Relaxed structures from a DFT study of Rh on Ga's site in Ga3AlP4 (P-43m)

They can include metastable forms and reference structures, such as a clean host or a free molecule. Learned potentials proposed many of the starting structures, and made any amorphous part.

A periodic cell (Al12Ga35P48Rh, charge -1, atomic moments summing to 2 μB), relaxed in r2SCAN:
96
Lattice="5.4595 10.9189 5.4595 5.4595 5.4595 -10.9189 -5.4595 10.9189 -5.4595" pbc="T T T"
Al 0.019 16.394 -16.357
P 1.352 17.764 -14.998
Ga 2.732 10.921 -13.643
Ga 0.001 13.655 -13.647
Ga 2.717 21.821 -13.629
P 4.101 12.279 -12.274
P 1.366 15.025 -12.289
P 4.091 17.744 -12.282
Ga 2.75 8.216 -10.896
Al 0.005 10.917 -10.918
Al 5.445 10.892 -10.895
Ga 2.724 13.65 -10.926
Al -0.019 16.392 -10.937
Ga 2.716 19.133 -10.937
Al 5.458 21.837 -10.915
P 1.364 12.285 -9.557
P 6.822 12.278 -9.553
P -1.366 15.014 -9.551
P 4.091 15.016 -9.556
P 1.361 17.748 -9.568
P 6.819 17.741 -9.555
P 4.096 20.476 -9.551
P 4.124 9.525 -9.518
Ga 2.74 5.476 -8.165
Ga 0.008 8.185 -8.19
Rh 5.464 8.172 -8.183
Ga -2.725 10.919 -8.187
Ga 2.745 10.902 -8.208
Ga -0.002 13.644 -8.194
Ga 5.458 13.644 -8.19
Ga 2.722 16.385 -8.196
Ga 8.195 16.386 -8.182
Ga 5.461 19.115 -8.187
Ga 2.73 21.841 -8.191
P 6.805 9.531 -6.853
P 4.108 6.843 -6.838
P 1.37 9.552 -6.827
P -1.354 12.279 -6.825
P 4.097 12.277 -6.826
P 1.364 15.013 -6.829
P 6.826 15.015 -6.826
P 4.099 17.74 -6.826
P 9.557 17.745 -6.811
P 1.364 20.471 -6.827
P 6.825 20.475 -6.825
P 4.097 23.203 -6.822
Ga 2.73 2.73 -5.456
Al 0.001 5.454 -5.453
Ga -2.728 8.189 -5.459
Ga 2.738 8.166 -5.473
Al 0.005 10.907 -5.465
Al 5.475 10.893 -5.482
Ga 2.733 13.642 -5.466
Ga 8.197 13.654 -5.452
Al -0.004 16.367 -5.457
Al 5.467 16.38 -5.455
Ga 2.732 19.104 -5.462
Ga -2.739 13.626 -5.447
P 1.36 6.819 -4.089
P -1.358 9.549 -4.097
P 4.093 9.551 -4.103
P 1.365 12.281 -4.099
P 6.819 12.282 -4.104
P -1.369 15.013 -4.095
P 4.095 15.012 -4.097
P 9.554 15.025 -4.089
P 1.36 17.743 -4.099
P 6.83 17.744 -4.098
P 4.094 20.471 -4.097
Ga -2.739 10.936 -2.754
Ga -0.001 2.726 -2.721
Ga 2.724 5.452 -2.724
Ga -0.003 8.181 -2.729
Ga 5.456 8.184 -2.736
Ga 2.732 10.91 -2.734
Ga -0.005 13.643 -2.731
Ga 5.463 13.644 -2.73
Ga 2.73 16.378 -2.732
Ga 0.001 19.107 -2.724
P 1.364 4.09 -1.358
P 4.096 6.821 -1.361
P 1.363 9.552 -1.365
P 4.095 12.28 -1.366
P 1.364 15.015 -1.366
P 6.817 15.009 -1.363
P -1.362 17.746 -1.362
P 4.097 17.739 -1.363
P 1.365 20.476 -1.367
Ga 2.725 8.182 0.005
Al -0.006 10.919 -0.005
Al 5.459 10.913 0
Ga 2.728 13.644 0
P 4.093 9.554 1.367
P 6.82 12.281 1.363
P 4.091 15.01 1.366
P 1.363 17.744 1.365

A periodic cell (Al12Ga35P48Rh, charge +1, atomic moments summing to 0.6 μB), relaxed in r2SCAN with forces of up to 0.13 eV/Å left:
96
Lattice="5.4595 10.9189 5.4595 5.4595 5.4595 -10.9189 -5.4595 10.9189 -5.4595" pbc="T T T"
P 1.334 17.802 -14.907
Ga 0.001 13.65 -13.646
Ga 2.747 16.387 -13.616
P 1.37 15.013 -12.284
P 4.079 23.188 -12.278
Al 5.428 5.497 -10.889
Ga 2.737 13.652 -10.919
Al 0.034 16.392 -10.919
Ga 2.753 19.093 -10.897
P 4.075 9.537 -9.551
P 1.35 12.297 -9.558
P 6.817 12.285 -9.554
P -1.37 15.036 -9.566
P 4.097 15.017 -9.553
P 4.096 20.484 -9.551
P 6.818 23.21 -9.557
P 1.374 17.748 -9.542
Ga 2.744 5.487 -8.217
Rh 5.441 8.229 -8.205
Ga 2.709 10.943 -8.186
Ga -0.011 13.674 -8.183
Ga 5.461 13.656 -8.189
Ga 2.738 16.379 -8.181
Ga 8.186 16.384 -8.189
Ga 0.005 19.107 -8.182
Ga 5.456 19.111 -8.191
Ga 2.729 21.839 -8.189
P 4.177 6.877 -6.868
P 6.809 9.453 -6.856
P 1.358 9.565 -6.836
P -1.388 12.292 -6.807
P 4.097 12.282 -6.832
P 1.369 15.019 -6.819
P 6.825 15.021 -6.825
P 4.098 17.748 -6.82
P 9.547 17.761 -6.823
P 1.367 20.477 -6.825
P 6.811 20.493 -6.841
P 4.094 23.208 -6.826
Ga 2.734 2.734 -5.463
Ga 2.741 8.227 -5.476
Al -0.002 10.93 -5.455
Al 5.437 10.893 -5.482
Ga 2.735 13.65 -5.458
Ga 8.183 13.649 -5.467
Al 0.012 16.39 -5.451
Al 5.461 16.383 -5.462
Ga 2.731 19.112 -5.458
Ga 8.163 19.12 -5.484
Al 5.451 21.84 -5.46
Ga -2.74 13.687 -5.444
P 1.38 6.83 -4.121
P -1.373 9.565 -4.1
P 4.098 9.554 -4.088
P 1.368 12.287 -4.098
P 6.826 12.264 -4.123
P -1.352 15.018 -4.088
P 4.097 15.022 -4.097
P 9.552 15.013 -4.094
P 1.367 17.759 -4.082
P 6.822 17.761 -4.101
P 4.088 20.483 -4.09
Ga -2.729 5.469 -2.736
Ga 2.734 5.472 -2.73
Ga 0.01 8.203 -2.737
Ga 2.734 10.93 -2.726
Ga 0.011 13.647 -2.723
Ga 5.463 13.647 -2.747
Ga 2.728 16.381 -2.725
Ga -0.013 19.117 -2.72
Ga 5.45 19.112 -2.732
Ga 2.719 21.844 -2.728
P 1.357 4.102 -1.368
P -1.354 6.823 -1.367
P 4.1 6.824 -1.359
P 1.373 9.558 -1.364
P 4.106 12.291 -1.363
P 1.366 15.018 -1.363
P 6.844 15.029 -1.38
P 4.093 17.751 -1.363
P -1.342 12.286 -1.349
P 1.35 20.503 -1.336
Al 0.003 5.46 0.003
Ga 2.734 8.189 0.001
Al 0.016 10.916 0.013
Al 5.464 10.919 0
Ga 2.735 13.654 -0.001
Al 0.001 16.375 0.001
Al 5.46 16.38 -0.011
Ga 2.722 19.112 0.001
P 4.092 9.562 1.367
P 1.37 12.294 1.365
P 6.821 12.293 1.36
P 4.098 15.023 1.362
Ga 2.718 5.446 2.709
Ga 5.457 13.652 2.724

A periodic cell (Al6Ga17P24Rh, charge +2), relaxed in HSE06:
48
Lattice="-5.4595 -5.4595 5.4595 -5.4595 5.4595 5.4595 -5.4595 0 -10.9189" pbc="T T T"
P -6.793 1.42 -6.871
Ga -8.18 -2.666 -5.477
Al -10.872 0.006 -5.463
Al -5.398 0.017 -5.47
Ga -8.194 2.791 -5.442
P -6.806 -1.342 -4.121
P -9.542 1.375 -4.106
P -9.598 -4.021 -4.032
P -12.23 -1.423 -4.035
Ga -8.167 0.015 -2.786
Rh -10.926 -2.728 -2.719
Ga -13.661 0.011 -2.676
Ga -2.727 -0.01 -2.73
Ga -10.917 2.739 -2.729
Ga -5.459 2.728 -2.702
P -9.603 -1.422 -1.426
P -4.09 -1.373 -1.373
P -6.838 1.341 -1.364
P -12.293 1.379 -1.35
P -9.548 4.08 -1.358
P -15.029 -1.339 -1.334
Ga -8.173 -2.785 0.004
Al -10.962 0.004 0.002
Al -5.457 -0.015 -0.013
Al -0.058 0.021 0.013
Ga -8.177 2.716 0.008
P -6.837 -1.366 1.34
P -9.543 1.333 1.343
P -9.556 -4.083 1.382
P -12.287 -1.344 1.387
P -4.121 1.368 1.371
P -6.823 4.086 1.373
Ga -5.451 -2.736 2.698
Ga -8.185 -0.019 2.728
Ga -2.728 0.002 2.669
Ga -10.896 2.725 2.705
Ga -13.649 0.006 2.79
Ga -5.476 2.729 2.753
P -6.815 -4.081 4.077
P -9.535 -1.364 4.117
P -4.091 -1.348 4.076
P -6.827 1.333 4.113
P -12.253 1.368 4.089
Ga -8.194 2.716 5.448
Ga -8.199 -2.785 5.452
Al -10.917 -0.016 5.471
P -9.531 1.339 6.818
P -6.826 4.079 6.819

A periodic cell (Al6Ga17P24Rh), relaxed in HSE06 with forces of up to 0.14 eV/Å left:
48
Lattice="-5.4595 -5.4595 5.4595 -5.4595 5.4595 5.4595 -5.4595 0 -10.9189" pbc="T T T"
P -6.812 -1.304 -9.545
Ga -8.174 0.075 -8.167
P -9.58 4.122 -6.788
P -6.936 1.532 -6.722
Ga -8.075 -2.694 -5.579
Al -5.476 0.085 -5.481
Al -10.899 -5.374 -5.436
Al -10.906 -0.068 -5.404
Ga -8.298 2.768 -5.342
P -9.429 -3.937 -4.198
P -6.802 -1.336 -4.13
P -12.162 -1.512 -3.962
P -9.604 1.345 -4.043
Rh -10.918 -3.006 -2.736
Ga -13.607 -0.066 -2.72
Ga -8.233 -0.068 -2.738
Ga -2.727 -0.001 -2.728
Ga -5.464 2.729 -2.71
Ga -10.916 2.767 -2.729
P -9.681 -1.515 -1.496
P -4.094 -1.371 -1.365
P -12.229 1.343 -1.419
P -6.865 1.341 -1.381
P -9.561 4.157 -1.373
Al -10.928 -0.068 -0.053
Ga -8.217 -2.745 -0.042
Al -5.474 0.004 -0.011
Ga -8.205 2.744 -0.017
P -6.846 -1.369 1.336
P -9.561 1.328 1.322
P -9.55 -4.08 1.374
P -12.293 -1.346 1.391
P -4.115 1.369 1.364
P -6.821 4.089 1.367
Ga -5.446 -2.726 2.713
Ga -8.184 0.003 2.73
Ga -13.652 0.071 2.709
Ga -10.908 2.731 2.696
Ga -5.464 2.728 2.76
P -6.821 -4.078 4.085
P -9.528 -1.366 4.121
P -4.076 -1.342 4.074
P -6.812 1.33 4.141
P -12.258 1.372 4.093
Ga -8.158 -2.744 5.498
Al -10.904 0.003 5.47
Ga -8.171 2.744 5.479
P -9.515 1.342 6.84

A periodic cell (Al6Ga17P24Rh, charge -1, net moment 3 μB), relaxed in HSE06:
48
Lattice="-5.4595 -5.4595 5.4595 -5.4595 5.4595 5.4595 -5.4595 0 -10.9189" pbc="T T T"
P -6.823 -1.364 -9.552
Ga -8.177 0.003 -8.163
P -9.558 -1.371 -6.813
P -6.809 1.378 -6.838
Al -5.47 0.011 -5.47
Ga -8.18 2.707 -5.471
Al -10.905 -5.448 -5.446
Ga -8.195 -2.751 -5.448
Al -10.926 -0.011 -5.442
P -9.568 -4.077 -4.077
P -12.263 -1.381 -4.075
P -6.823 -1.365 -4.097
P -9.553 1.36 -4.09
Rh -10.919 -2.733 -2.726
Ga -5.464 -2.731 -2.73
Ga -8.195 -0.011 -2.719
Ga -2.728 0.002 -2.73
Ga -10.917 2.722 -2.729
P -6.828 -4.095 -1.365
P -15.011 -1.364 -1.362
P -9.57 -1.38 -1.384
P -4.096 -1.363 -1.363
P -12.281 1.361 -1.368
P -6.816 1.37 -1.366
P -9.551 4.097 -1.365
Ga -8.198 -2.707 -0.016
Al -10.908 -0.011 -0.017
Al -5.455 0.009 0.007
Ga -8.188 2.73 -0.004
P -9.546 -4.093 1.359
P -12.278 -1.37 1.354
P -6.818 -1.362 1.369
P -9.553 1.366 1.365
P -4.085 1.365 1.367
P -6.819 4.096 1.363
Ga -10.914 -2.729 2.719
Ga -5.46 -2.731 2.739
Ga -13.656 0.005 2.704
Ga -8.187 0.003 2.729
Ga -5.45 2.73 2.73
P -6.828 -4.094 4.1
P -9.555 -1.361 4.091
P -6.82 1.366 4.094
Ga -8.174 -2.707 5.473
Al -10.92 0.008 5.455
Ga -8.186 2.73 5.461
P -9.557 1.37 6.824
Ga -8.177 -0.012 8.176

A periodic cell (Al6Ga17P24Rh, charge -2, net moment 2 μB), relaxed in HSE06:
48
Lattice="-5.4595 -5.4595 5.4595 -5.4595 5.4595 5.4595 -5.4595 0 -10.9189" pbc="T T T"
P -6.817 -1.323 -9.543
Ga -8.179 0.036 -8.127
P -9.557 -1.369 -6.808
P -6.881 1.42 -6.766
Ga -8.142 -2.754 -5.492
Al -5.506 0.044 -5.477
Al -10.87 -5.416 -5.44
Al -10.947 -0.048 -5.408
Ga -8.232 2.704 -5.428
P -9.491 -4.04 -4.154
P -6.816 -1.358 -4.094
P -9.583 1.349 -4.063
P -12.201 -1.449 -4.02
Ga -13.598 -0.052 -2.768
Rh -10.916 -2.915 -2.731
Ga -5.474 -2.73 -2.729
Ga -8.234 -0.053 -2.693
Ga -2.728 0.012 -2.729
Ga -10.916 2.736 -2.729
P -6.833 -4.095 -1.357
P -9.632 -1.45 -1.44
P -4.098 -1.358 -1.358
P -12.248 1.349 -1.397
P -6.827 1.369 -1.38
P -9.558 4.138 -1.373
Al -10.886 -0.048 -0.051
Ga -8.225 -2.679 -0.04
Al -5.466 0.019 0.007
Ga -8.2 2.747 -0.02
P -9.545 -4.091 1.353
P -12.276 -1.369 1.35
P -6.826 -1.359 1.368
P -9.566 1.369 1.351
P -4.081 1.366 1.358
P -6.817 4.102 1.359
Ga -10.915 -2.724 2.713
Ga -5.459 -2.724 2.746
Ga -13.655 0.036 2.668
Ga -8.187 0.024 2.73
Ga -5.442 2.729 2.729
P -6.828 -4.091 4.107
P -9.55 -1.358 4.092
P -6.808 1.369 4.109
Ga -8.148 -2.679 5.498
Al -10.91 0.019 5.454
Ga -8.175 2.748 5.479
P -9.547 1.369 6.839
P -9.559 -1.357 9.554

A periodic cell (Al6Ga17P24Rh, charge -3, net moment 1 μB), relaxed in HSE06:
48
Lattice="-5.4595 -5.4595 5.4595 -5.4595 5.4595 5.4595 -5.4595 0 -10.9189" pbc="T T T"
P -6.816 -1.327 -9.541
Ga -8.167 0.044 -8.108
P -6.811 1.454 -6.854
P -9.541 -1.386 -6.794
Ga -8.174 -2.817 -5.458
Al -5.534 0.048 -5.505
Ga -8.212 2.641 -5.473
Al -10.857 -5.415 -5.43
Al -10.968 -0.086 -5.407
P -9.586 -4.002 -4.089
P -12.262 -1.493 -4.085
P -6.827 -1.375 -4.107
P -9.588 1.312 -4.07
P -4.099 1.355 -4.118
Rh -10.912 -2.739 -2.722
Ga -5.48 -2.728 -2.728
Ga -8.235 -0.08 -2.68
Ga -2.738 0.009 -2.736
Ga -10.924 2.705 -2.736
P -6.846 -4.097 -1.364
P -9.564 -1.465 -1.371
P -4.098 -1.362 -1.353
P -12.255 1.312 -1.399
P -6.824 1.376 -1.384
P -9.573 4.133 -1.389
Al -10.876 -0.077 -0.054
Ga -8.189 -2.679 0.004
Al -5.468 0.022 0.01
Ga -8.215 2.746 -0.035
P -12.31 -1.381 1.325
P -6.83 4.098 1.347
P -6.795 -1.352 1.404
P -9.574 1.373 1.351
P -4.082 1.361 1.355
Ga -13.687 0.052 2.637
Ga -10.938 -2.72 2.682
Ga -8.193 0.031 2.727
Ga -5.447 2.729 2.72
Ga -5.45 -2.728 2.769
P -6.834 -4.109 4.106
P -9.591 -1.35 4.052
P -6.808 1.369 4.104
P -4.098 4.083 4.095
Ga -8.195 -2.68 5.447
Al -10.922 0.022 5.443
Ga -8.171 2.742 5.485
P -9.558 1.368 6.836
Ga -8.139 -0.089 8.126

A periodic cell (Al6Ga17P24Rh, charge +1, net moment 1 μB), relaxed in HSE06:
48
Lattice="-5.4595 -5.4595 5.4595 -5.4595 5.4595 5.4595 -5.4595 0 -10.9189" pbc="T T T"
P -6.816 -1.343 -9.551
P -6.867 1.461 -6.798
P -9.574 4.116 -6.793
Ga -8.136 -2.687 -5.518
Al -5.437 0.045 -5.473
Al -10.887 -0.026 -5.436
Ga -8.237 2.774 -5.401
P -9.508 -4 -4.115
P -6.805 -1.344 -4.123
P -9.568 1.363 -4.078
P -12.208 -1.448 -4.002
Ga -8.196 -0.021 -2.763
Rh -10.918 -2.836 -2.729
Ga -13.641 -0.02 -2.696
Ga -2.727 -0.006 -2.73
Ga -10.916 2.749 -2.729
Ga -5.459 2.727 -2.706
P -9.633 -1.448 -1.451
P -4.091 -1.37 -1.366
P -6.85 1.345 -1.37
P -12.266 1.364 -1.381
P -9.556 4.118 -1.366
Ga -8.195 -2.765 -0.018
Al -10.947 -0.024 -0.02
Al -5.467 -0.006 -0.011
Ga -8.193 2.732 -0.005
P -6.843 -1.366 1.34
P -9.551 1.334 1.336
P -9.553 -4.083 1.377
P -12.287 -1.351 1.387
P -4.118 1.367 1.366
P -6.822 4.088 1.369
Ga -5.452 -2.73 2.707
Ga -8.186 -0.007 2.731
Ga -2.727 0.032 2.708
Ga -10.901 2.729 2.706
Ga -13.642 0.03 2.753
Ga -5.471 2.728 2.753
P -6.819 -4.081 4.082
P -9.531 -1.366 4.12
P -4.085 -1.349 4.078
P -6.819 1.333 4.127
P -12.254 1.37 4.094
Al -5.479 -5.413 5.474
Ga -8.179 -2.765 5.475
Al -10.909 -0.006 5.472
Ga -8.181 2.732 5.464
P -9.526 1.346 6.829

A periodic cell (Al6Ga17P24Rh, charge -4), relaxed in HSE06:
48
Lattice="-5.4595 -5.4595 5.4595 -5.4595 5.4595 5.4595 -5.4595 0 -10.9189" pbc="T T T"
P -6.803 -1.327 -9.529
Ga -8.148 0.025 -8.066
P -6.743 1.426 -6.882
P -9.557 -1.389 -6.76
Al -5.538 0.032 -5.487
Ga -8.143 2.632 -5.515
Ga -8.212 -2.825 -5.391
Al -10.96 -0.048 -5.383
P -6.833 -1.374 -4.069
P -9.554 1.35 -4.077
P -9.605 -4.036 -4.024
P -12.211 -1.427 -4.027
Ga -13.581 -0.043 -2.786
Rh -10.907 -2.732 -2.726
Ga -5.481 -2.718 -2.701
Ga -8.238 -0.046 -2.657
Ga -2.721 0.031 -2.721
Ga -10.906 2.707 -2.721
P -6.855 -4.093 -1.36
P -14.987 -1.374 -1.372
P -9.606 -1.431 -1.416
P -12.259 1.351 -1.369
P -6.79 1.402 -1.368
P -9.554 4.133 -1.368
P -4.091 -1.337 -1.338
Al -10.854 -0.046 -0.06
Ga -8.224 -2.642 -0.037
Al -16.28 0.031 0.048
Al -5.452 0.045 0.035
Ga -8.196 2.756 -0.017
P -9.543 -4.098 1.34
P -12.259 -1.391 1.313
P -6.804 -1.336 1.407
P -9.566 1.398 1.375
P -4.045 1.367 1.376
P -6.811 4.121 1.356
Ga -13.666 0.02 2.623
Ga -10.898 -2.704 2.694
Ga -8.178 0.059 2.742
Ga -5.42 2.741 2.718
Ga -5.462 -2.708 2.784
P -6.816 -4.101 4.137
P -9.555 -1.334 4.076
P -6.79 1.402 4.107
Al -10.911 0.045 5.444
Ga -8.13 -2.643 5.512
Ga -8.163 2.759 5.494
P -9.569 1.401 6.842

A periodic cell (Al6Ga17P24Rh, net moment 2 μB), relaxed in HSE06:
48
Lattice="-5.4595 -5.4595 5.4595 -5.4595 5.4595 5.4595 -5.4595 0 -10.9189" pbc="T T T"
P -6.813 -1.339 -9.547
Ga -8.166 0.053 -8.189
P -9.521 -1.348 -6.83
P -6.833 1.478 -6.82
P -9.578 4.113 -6.796
Ga -8.138 -2.72 -5.499
Al -5.451 0.059 -5.485
Al -10.922 -5.403 -5.435
Al -10.916 -0.053 -5.435
Ga -8.236 2.741 -5.422
P -9.543 -3.986 -4.101
P -6.798 -1.345 -4.124
P -9.573 1.334 -4.075
Rh -10.916 -2.732 -2.727
Ga -13.632 -0.05 -2.728
Ga -8.203 -0.053 -2.733
Ga -2.726 -0.01 -2.73
Ga -10.917 2.733 -2.73
Ga -5.483 2.729 -2.738
P -9.55 -1.47 -1.356
P -4.091 -1.369 -1.357
P -12.26 1.335 -1.384
P -6.845 1.346 -1.377
P -9.56 4.121 -1.373
Ga -8.149 -2.748 0.034
Al -10.918 -0.049 -0.02
Al -5.467 -0.002 -0.002
Ga -8.198 2.733 -0.015
P -9.558 1.346 1.34
P -9.548 -4.09 1.378
P -6.806 -1.362 1.384
P -12.312 -1.349 1.373
P -4.113 1.366 1.361
P -6.822 4.087 1.359
Ga -5.431 -2.729 2.736
Ga -8.187 0.005 2.73
Ga -13.666 0.054 2.727
Ga -10.906 2.732 2.714
Ga -5.467 2.729 2.746
P -6.824 -4.088 4.082
P -9.569 -1.363 4.076
P -6.814 1.343 4.122
P -12.261 1.368 4.098
Ga -8.223 -2.749 5.425
Al -10.909 -0.001 5.462
Ga -8.176 2.733 5.473
P -6.83 -1.474 6.825
P -9.53 1.347 6.834

A periodic cell (Al6Ga17P24Rh, charge -2), relaxed in HSE06:
48
Lattice="-5.4595 -5.4595 5.4595 -5.4595 5.4595 5.4595 -5.4595 0 -10.9189" pbc="T T T"
P -6.819 -1.31 -9.542
Ga -8.159 0.1 -8.138
P -9.506 -1.36 -6.824
P -6.856 1.545 -6.811
Ga -8.112 -2.788 -5.527
Al -5.516 0.094 -5.516
Al -10.883 -5.363 -5.418
Ga -8.287 2.671 -5.414
P -9.542 -3.911 -4.126
P -6.805 -1.359 -4.14
P -9.617 1.277 -4.051
P -4.1 1.357 -4.098
Ga -5.52 2.728 -2.781
Rh -10.929 -2.743 -2.738
Ga -8.246 -0.134 -2.694
Ga -2.74 -0.011 -2.74
Ga -10.929 2.718 -2.739
P -6.824 -4.092 -1.365
P -4.101 -1.373 -1.357
P -12.239 1.278 -1.428
P -6.861 1.341 -1.398
P -9.581 4.149 -1.394
P -9.54 -1.568 -1.342
Al -10.89 -0.126 -0.063
Al -5.483 0.007 -0.002
Ga -8.224 2.741 -0.047
Ga -8.137 -2.719 0.058
P -12.352 -1.36 1.343
P -9.581 1.345 1.317
P -4.118 1.366 1.345
P -6.837 4.084 1.342
P -6.781 -1.356 1.419
Ga -8.201 0.022 2.721
Ga -13.699 0.099 2.659
Ga -10.926 2.728 2.705
Ga -5.471 2.725 2.739
Ga -5.42 -2.734 2.761
P -9.619 -1.357 4.028
P -6.839 -4.104 4.079
P -6.819 1.341 4.125
P -4.137 4.102 4.123
Ga -8.26 -2.72 5.383
Al -10.92 0.008 5.444
Al -5.506 -0.128 5.505
Ga -8.175 2.74 5.488
P -6.857 -1.571 6.786
P -9.537 1.338 6.839
Ga -8.151 -0.134 8.134

A periodic cell (Al6Ga17P24Rh, charge -1, net moment 1 μB), relaxed in HSE06 with forces of up to 0.11 eV/Å left:
48
Lattice="-5.4595 -5.4595 5.4595 -5.4595 5.4595 5.4595 -5.4595 0 -10.9189" pbc="T T T"
P -6.804 -1.295 -9.534
Ga -8.165 0.095 -8.147
P -9.517 -1.34 -6.829
P -6.914 1.527 -6.727
Ga -8.067 -2.715 -5.559
Al -5.481 0.097 -5.481
Al -10.882 -5.366 -5.431
Al -10.932 -0.082 -5.402
Ga -8.294 2.744 -5.355
P -9.446 -3.938 -4.192
P -6.789 -1.333 -4.12
P -12.201 -1.534 -4.024
P -9.601 1.322 -4.035
Ga -13.586 -0.09 -2.754
Rh -10.906 -2.973 -2.726
Ga -5.449 -2.72 -2.741
Ga -8.233 -0.089 -2.699
Ga -2.717 0.007 -2.726
Ga -10.91 2.756 -2.726
P -9.617 -1.53 -1.42
P -4.082 -1.358 -1.352
P -12.218 1.322 -1.417
P -6.846 1.353 -1.385
P -9.558 4.164 -1.373
P -6.802 -4.079 -1.347
P -15.032 -1.335 -1.334
Ga -8.182 -2.707 0.004
Al -10.889 -0.081 -0.047
Al -5.468 0.014 0.002
Ga -8.202 2.749 -0.024
P -9.561 1.353 1.337
P -9.538 -4.08 1.378
P -6.807 -1.357 1.38
P -12.309 -1.337 1.379
P -4.101 1.38 1.355
P -6.818 4.095 1.359
Ga -10.936 -2.719 2.721
Ga -5.427 -2.721 2.742
Ga -8.182 0.02 2.734
Ga -13.659 0.096 2.697
Ga -5.452 2.736 2.751
P -6.823 -4.075 4.096
P -9.558 -1.356 4.09
P -6.803 1.35 4.133
Ga -8.18 -2.702 5.466
Al -10.896 0.016 5.469
Ga -8.159 2.752 5.49
P -9.511 1.354 6.85

A periodic cell (Al6Ga17P24Rh, charge +2), relaxed in DD-RSH-CAM:
48
Lattice="-5.4595 -5.4595 5.4595 -5.4595 5.4595 5.4595 -5.4595 0 -10.9189" pbc="T T T"
P -6.78 1.424 -6.876
Ga -8.186 -2.667 -5.472
Al -10.869 0.002 -5.46
Al -5.395 0.021 -5.473
Ga -8.189 2.79 -5.447
P -6.801 -1.337 -4.128
P -9.541 1.374 -4.11
P -9.612 -4.016 -4.027
P -12.217 -1.426 -4.032
Ga -8.172 0.008 -2.786
Rh -10.927 -2.725 -2.718
Ga -13.656 0.005 -2.676
Ga -2.727 -0.009 -2.73
Ga -10.917 2.737 -2.729
Ga -5.461 2.729 -2.699
P -9.616 -1.424 -1.429
P -4.093 -1.371 -1.371
P -6.839 1.335 -1.362
P -9.55 4.082 -1.357
P -15.034 -1.333 -1.327
P -12.294 1.377 -1.346
Ga -8.177 -2.784 -0.002
Al -10.965 0.001 -0.002
Al -5.458 -0.015 -0.014
Al -0.06 0.025 0.017
Ga -8.177 2.716 0.007
P -6.836 -1.365 1.334
P -9.546 1.326 1.337
P -9.56 -4.082 1.38
P -12.287 -1.34 1.388
P -4.126 1.365 1.369
P -6.82 4.088 1.371
Ga -5.449 -2.735 2.694
Ga -8.185 -0.02 2.728
Ga -2.724 0.006 2.67
Ga -10.895 2.725 2.701
Ga -13.653 0.012 2.789
Ga -5.476 2.729 2.757
P -6.812 -4.081 4.079
P -9.536 -1.363 4.122
P -4.092 -1.344 4.076
P -6.823 1.326 4.119
P -12.248 1.366 4.091
Ga -8.194 2.715 5.448
Ga -8.195 -2.784 5.458
Al -10.917 -0.016 5.472
P -9.531 1.333 6.817
P -6.823 4.082 6.817

A periodic cell (Al6Ga17P24Rh), relaxed in DD-RSH-CAM with forces of up to 0.18 eV/Å left:
48
Lattice="-5.4595 -5.4595 5.4595 -5.4595 5.4595 5.4595 -5.4595 0 -10.9189" pbc="T T T"
P -6.809 -1.296 -9.548
Ga -8.167 0.085 -8.163
P -9.584 4.126 -6.786
P -6.931 1.542 -6.71
Ga -8.071 -2.689 -5.587
Al -5.477 0.089 -5.481
Al -10.898 -5.37 -5.436
Al -10.905 -0.072 -5.403
Ga -8.302 2.774 -5.334
P -9.436 -3.928 -4.209
P -6.798 -1.332 -4.133
P -12.145 -1.521 -3.959
P -9.609 1.34 -4.043
Rh -10.917 -3.017 -2.735
Ga -13.599 -0.075 -2.722
Ga -8.241 -0.077 -2.737
Ga -2.727 -0.002 -2.729
Ga -5.466 2.729 -2.707
Ga -10.916 2.77 -2.729
P -9.698 -1.524 -1.497
P -4.097 -1.37 -1.362
P -12.223 1.337 -1.419
P -6.867 1.333 -1.382
P -9.564 4.164 -1.37
Al -10.929 -0.071 -0.053
Ga -8.222 -2.744 -0.046
Al -5.474 0.004 -0.012
Ga -8.206 2.744 -0.02
P -6.845 -1.367 1.331
P -9.563 1.322 1.316
P -9.553 -4.081 1.374
P -12.291 -1.339 1.395
P -4.118 1.366 1.361
P -6.818 4.089 1.365
Ga -5.445 -2.726 2.709
Ga -8.184 0.002 2.73
Ga -13.661 0.081 2.705
Ga -10.908 2.729 2.695
Ga -5.465 2.725 2.762
P -6.818 -4.079 4.086
P -9.529 -1.365 4.127
P -4.078 -1.335 4.07
P -6.809 1.324 4.148
P -12.255 1.369 4.097
Ga -8.153 -2.743 5.502
Al -10.903 0.003 5.471
Ga -8.17 2.745 5.481
P -9.512 1.334 6.841

A periodic cell (Al6Ga17P24Rh, charge -1, net moment 3 μB), relaxed in DD-RSH-CAM:
48
Lattice="-5.4595 -5.4595 5.4595 -5.4595 5.4595 5.4595 -5.4595 0 -10.9189" pbc="T T T"
P -6.817 -1.353 -9.553
Ga -8.178 0.002 -8.157
P -9.561 -1.368 -6.804
P -6.806 1.367 -6.831
Al -5.48 0.005 -5.468
Ga -8.177 2.703 -5.476
Ga -8.197 -2.756 -5.444
Al -10.93 -0.009 -5.443
P -9.571 -4.088 -4.083
P -12.265 -1.372 -4.088
P -6.823 -1.366 -4.092
P -9.556 1.36 -4.096
P -4.092 1.357 -4.11
Rh -10.92 -2.73 -2.727
Ga -5.467 -2.729 -2.721
Ga -8.201 -0.013 -2.715
Ga -2.727 0.005 -2.73
Ga -10.917 2.724 -2.73
P -15.011 -1.365 -1.365
P -9.569 -1.372 -1.372
P -4.095 -1.359 -1.355
P -12.277 1.36 -1.362
P -6.811 1.368 -1.369
P -9.557 4.107 -1.365
Ga -8.199 -2.706 -0.015
Al -16.354 0.007 0.012
Al -10.903 -0.009 -0.016
Al -5.459 0.007 0.005
Ga -8.192 2.731 -0.01
P -12.273 -1.368 1.346
P -6.817 -1.359 1.368
P -9.562 1.37 1.365
P -4.084 1.355 1.359
P -6.819 4.1 1.356
Ga -10.911 -2.727 2.713
Ga -5.462 -2.728 2.745
Ga -13.656 0.003 2.697
Ga -8.187 0.009 2.73
Ga -5.446 2.731 2.721
P -6.822 -4.103 4.11
P -9.558 -1.358 4.092
P -12.289 1.355 4.1
P -6.811 1.371 4.095
Ga -8.174 -2.706 5.472
Al -10.917 0.008 5.455
Ga -8.182 2.731 5.468
P -9.562 1.367 6.829
Ga -8.172 -0.013 8.174
